{"formula": "4H-silicon carbide", "sg": "P6_3mc, #186", "case": "complex formed by Mg incorporated on the Si sublattice and Ti incorporated on the Si sublattice, 4H polytype, charge -1, spin 1/2, on the quasi-cubic site of Si and the quasi-cubic site of Si, about C1 symmetry, nucleus: C with 3 Si at 1.85 to 1.87 Å and 1 Mg at 2.18 Å, with the most spin", "xc": "r²SCAN on HSE06 geometries", "remark": "in a test radical the isotropic part was over 25% off the all-electron value", "isotropic ¹³C hyperfine coupling a [MHz]": 80.6, "axial ¹³C hyperfine coupling b (A∥ = a + 2b) [MHz]": 50.2}
{"formula": "C", "sg": "Fd-3m", "case": "Pd on C's site, charge 0, spin 1, about C3v symmetry, nucleus: C with 4 C at 1.52 to 1.55 Å, 3.93 Å from the atom with the most spin, mean of 6 alike", "xc": "DD-PBE0 on HSE06 geometries", "isotropic ¹³C hyperfine coupling a [MHz]": 17.9, "axial ¹³C hyperfine coupling b (A∥ = a + 2b) [MHz]": 1.91, "net spin on the atom (in its Voronoi cell) [electrons]": 0.030}